With LC-ωPBE-D3(BJ)/SMD//B3LYP-D4, we obtain for the aqueous cleavage of the Si-F bond of Si(OSiH3)3-F (a cluster model of fluorinated SiO2) by water (helped by NH4⁺) (3 additional explicit waters, etchant concentration 1 mol/L, associative mechanism, alternative to the lowest-energy path located) (remark: this method missed its lab check) a Gibbs free energy barrier at 25 °C (largest rise from the reactants or any preceding minimum) of 84.1 kJ/mol.

Calculations on the Ge_Ga defect in hexagonal GaN (charge +1, atom: Ga with 4 N at 1.93 to 1.99 Å, 3.2 Å from the defect) with PBEsol ΔSCF on r2SCAN geometries (remark: such values missed their lab check, which had only other elements) yield an EB(Ga 2p) − EB(Ga 2p, perfect crystal) of 0.48 eV.

Calculations on the Ta_i defect in tetragonal PbTiO3 in P4mm with DD-RSH-CAM (remark: a lower state may be missing; a less sure level; an unsure finite-size correction; the guest may have taken a host atom's site; this method missed its lab check on levels) yield a zero-phonon line for hole capture in charge state +4 of 2.01 eV, a Franck-Condon shift dFC for capture of a hole by a center of charge +4 of 1.04 eV, an average phonon energy for hole capture in charge state +4 of 68 meV, a lower bound to the Huang-Rhys S factor for hole capture at a centre in charge state +4 of 15.2, a classical activation energy for non-radiative capture of a hole by the defect with charge +4 of 0.23 eV and a luminescence band maximum for radiative capture of a hole by the defect with charge +4 of 0.97 eV.

Calculations on an O atom (bonded to 3 In and 1 Zn at 1.97 to 2.45 Å) in a-InGaZnO4 (cooling rate 3 K/ps) (undefected host, quenched structure no. 8) with r2SCAN with semicore states (remark: such values missed their lab check; a learned potential made the glass; the sign means little, as η is near 1) yield a ¹⁷O quadrupolar coupling constant C_Q of 1.83 MHz.

With r2SCAN+rVV10, we obtain for the band of the rock of CH3 bonded to Si (mixed with the antisymmetric Si-C stretch of CH3 bonded to Si; the 3rd highest in wavenumber of 3 such; 2 modes per cell) at the reacting site after the step O-H* + SiMe3(NMe2) → O-SiMe3* + HNMe2 on OH-terminated 4H-SiC(0001) (one OH per surface Si atom) (slab model with a cell area of 1.0 nm²) (remark: an idealized termination; the product may have lower forms) an intensity-weighted mean harmonic frequency of 664 cm⁻¹ and a harmonic frequency with H replaced by D of 517 cm⁻¹.

Calculations on the Sn_Nb defect in ferroelectric LiNbO3 in R3c with DD-RSH-CAM yield a closest tin–oxygen distance, charge state -2 of 1.99 Å and a tin displacement from the lattice site in the -2 charge state of 0.09 Å.

With HSE06, we obtain for polar orthorhombic (Pca21) ZrO2 with Ti on 18.8% of the cation sites (stress-free, one quasi-random Zr26Ti6O64 cell) (remark: not checked against measurements) an a lattice parameter of 5.328 Å, a b of 4.994 Å and a cell length c of 5.053 Å.

Calculations on SiO adsorbed on Al/Sc-terminated Al3Sc(111) with RPBE//rev-vdW-DF2 (remark: the same calculation in rev-vdW-DF2 missed its lab check) yield an adsorption energy E_ads (negative = bound) of -2.00 eV and a reaction energy to form it from the gases H2O, SiH4 and H2 of -0.64 eV.

Calculations on the removal of one surface atom as AlI(g) on I-covered Al(110) at a coverage of 2.2 I atoms/nm², starting from the clean surface (in-plane supercell area: 0.90 nm2) with RPBE//r2SCAN+rVV10 (remark: not checked against measurements; an upper bound) yield a removal energy of the most easily removed site found, with surface species providing any ligands of 1.81 eV.

With ωB97M-V//ωB97X-D3(BJ), we obtain for the gas-phase DEA channel TiCl4(CO) + e⁻ → TiCl4⁻ + CO (remark: not checked against measurements; far from the other functionals) a thermochemical threshold Eth(0 K) of -3.12 eV.

With ωB97M-V//ωB97X-D3(BJ), we obtain for the gas-phase ion-pair formation e⁻ + BBr3(OMe2) → BBr2(OMe2)⁺ + Br⁻ + e⁻ (remark: not checked against measurements) a thermochemical threshold Eth(0 K) of 6.08 eV.

Calculations on the gas-phase DEA reaction SiHClI2 + e⁻ → SiHI2⁻ + Cl with CCSD(T)//ωB97X-D3(BJ) (remark: not checked against measurements) yield a thermochemical threshold Eth(0 K) of 1.64 eV.

With LAK ΔSCF on r2SCAN geometries, we obtain for an In atom (neighbours O at 2.04, 2.08, 2.19, 2.19 and 2.24 Å; nearest metal Zn at 3.03 Å; 2.77 Å from the defect) at interstitial H (charge +1; as a hydroxyl; nearest metals Zn at 2.5 Å, In at 2.5 Å, In at 2.7 Å, In at 2.7 Å and In at 2.8 Å) in non-crystalline In-Zn oxide of metal composition In:Zn = 1:2 (remark: not checked against measurements; a learned potential made the glass; without the cell's charged background, about 0.2 eV higher per unit of positive charge) an In 3d XPS binding energy shift vs. the mean over In atoms in the defect-free film of 0.00 eV.

Calculations on solid Al2(C12H18N2O2)(Me)4 (C12H18N2O2 has SMILES CC([O-])=CC(C)=NCCN=C(C)C=C(C)[O-]) (molecular crystal, space group P-1, Z = 1 in the primitive cell) with rev-vdW-DF2 yield a ρ of 1.216 g/cm^3 and a lowest Γ-point optical phonon wavenumber of 42 cm⁻¹.

Calculations on tricarbonyl(trimethylenemethane)ruthenium adsorbed on a full inhibitor layer of HCOOH (bound by HCOOH → CHO2* + ½ H2; 5.6 per nm²) on bare TiN(100) (1.78 nm² cell) with r2SCAN+rVV10 yield a shortest H···H distance between the molecule and an inhibitor of 2.14 Å, an elevation of the precursor's Ru above the highest non-hydrogen atom of the undisturbed layer of 3.5 Å and a net Bader charge of the adsorbed molecule of 0.00 e.

With PBEsol, we obtain for anatase TiO2 with 6 Ti replaced by Ge in a supercell of 8 formula units (single SQS, zero stress, space group C2/m, ideal anatase axes with a ≤ b) (remark: the same calculation in r2SCAN+rVV10 missed its lab check) a polar soft-mode frequency ωSM along a of 297 cm⁻¹, a soft-mode frequency (E ∥ b) of 296 cm⁻¹, a soft-mode frequency along the c axis of 465 cm⁻¹, a soft-mode fraction of the ionic dielectric tensor component ε_ion,aa of 0.61, a relative contribution of the soft mode to the lattice dielectric constant along b of 0.59 and a soft-mode share of the c-axis lattice permittivity of 0.86.

With ωB97X-D3(BJ), we obtain for gaseous BeF (name: beryllium monofluoride) a stockholder (Hirshfeld) charge on Be of 0.29 e, a stockholder (Hirshfeld) charge on F of -0.29 e, a spin population (Hirshfeld) of the beryllium atom of 0.98 and a spin population (Hirshfeld) of the fluorine atom of 0.02.

With rev-vdW-DF2, we obtain for the band of the skeletal bend at CH bonded to two C and Hf (the lower in wavenumber of 2 such; 2 modes per cell) at the reacting site after the step O-H* + HfCp(NMe2)3 → O-Hf(C5H5)(NMe2)2* + HNMe2 on α-cristobalite SiO2(101) with 4.9 single silanols per nm² (1.6 nm² cell) (remark: such values missed their lab check in r2SCAN+rVV10; the product may have lower forms) an intensity-weighted mean harmonic frequency of 607 cm⁻¹.

With HSE06 on r2SCAN geometries, we obtain for Ru migration by the interstitial mechanism in Ti3SiC2 in P63/mmc (remark: not checked against measurements; a hybrid on so coarse a k-mesh is unreliable in a metal) a barrier to migration parallel to the (001) plane of 1.09 eV.

With r2SCAN + T-matrix and Boltzmann transport, we obtain for the Al_Hf defect in monoclinic HfO2 (1 × 10²⁰ defects per cm³ in the +1 charge state, phonon-carrier scattering not included, axes chosen so that a < b < c) (remark: this method missed its lab check on dopants that give free carriers; the defect's scattering is probably a little low; the host's anharmonic force constants fit less well than usual) a κL along a at 300 K of 9.29 W/m-K, a lattice thermal conductivity along the b axis at 300 K of 10.1 W/m-K and a lattice contribution to the thermal conductivity normal to both the a and b axes at 300 K of 8.23 W/m-K.

With r2SCAN, we obtain for a nearest-neighbor H_i–H_i pair in baddeleyite (ZrO2) (charge 0, C1 symmetry, atom: one of the defect's two H, with 1 H and 1 Zr as neighbours) a H–H–Zr bond angle of 75 deg.

Calculations on aqueous [CrF3(OH)(H2O)2]⁻ (octahedral, quartet) with B3LYP-D4/C-PCM with no outer waters yield a shortest Cr–F bond distance of 1.888 Å, a longest Cr–F bond of 1.909 Å, a Cr–O(hydroxide) bond distance of 1.911 Å, a minimum Cr–O(H2O) bond distance of 2.134 Å and a length of the longest chromium–water bond of 2.149 Å.

Calculations on substitutional Br at the Ru site 4.3 Å below the Al-terminated RuAl(100) surface with RPBE on rescaled rev-vdW-DF2 geometries (remark: the same calculation in rev-vdW-DF2 missed its lab check on pure metals) yield a reaction energy for substituting Br for Ru, consuming HBr(g) and yielding ½ H2(g) and Ru(s) of 4.11 eV.

Calculations on the reaction TiCl4* + Al* → TiCl3* + AlCl* on Al-terminated Al3Ti(110) with r2SCAN+rVV10//rev-vdW-DF2 (remark: this method puts whole depositions too far uphill; may include the slab's own magnetism) yield an energy change of the surface reaction, each species adsorbed on its own of -0.03 eV.